With r2SCAN, we obtain for an O atom (bonded to 2 In and 1 Ga; 3.59 Å from the defect) at an O vacancy holding two H (charge 0; as two H on metals; the missing O was bonded to 2 In and 1 Zn; nearest metals In at 2.0 Å, In at 2.4 Å, Zn at 3.2 Å, Ga at 3.3 Å and Ga at 3.6 Å) in InGaZnO4 in the amorphous phase (remark: such values missed their lab check; a learned potential made the glass) a ¹⁷O quadrupolar coupling constant C_Q of 5.61 MHz and an EFG asymmetry parameter η of 0.83.